DFT results

tetragonal As1 Ga2 P1 in P-4m2, at the lattice parameters of In2PAs; PET-OMat-S (machine-learned potential); lowest zone-centre optic mode frequency (negative when imaginary): 88.17 cm-1
cubic Ba1 Cd1 Fe1 H6 in F-43m; LDA; atomic volume: 10.2 Å3/atom
hexagonal Se4 V1 W1 in P-6m2; rev-vdW-DF2; density of electronic states g(E) within roughly 0.2 eV on either side of the Fermi level: 0.273 states/eV per atom; spin polarisation in the vicinity of the Fermi level: -29.22 %; maximum site-projected spin moment: 0.838 μ_B
Sc2Ge2Te5 in P-3m1; PW91; hole conductivity effective mass (directional harmonic mean): 0.652 m₀